[PET-OMat-S (machine-learned potential)] Sn3SiO8 (R-3, No. 148): average volume per atom = 10 Å^3/atom
[PET-OMat-S (machine-learned potential)] Ca2Rh3Pd (R-3m, No. 166): average volume per atom = 18 Å^3/atom